Calculated properties

Formula & Case & Functional & Remark & Shortest O–Al bond [angstrom] & Largest bonded O–Al distance [angstrom] & Length of the O-S bond to the adsorbed species [angstrom] \\
\hline
clean α-Al$_2$O$_3$(0001) surface & surface O atom (bonded to 3 Al, and to S of the adsorbate; level with the adsorbate-free surface's top heavy atom) beside intact adsorbed SF4, coverage 0.73 per nm² & r2SCAN+rVV10 & partly dissociated, with a bond stretched by over 18%; at best metastable, as a reacted form is lower & 1.78 & 2.08 & 2.04 \\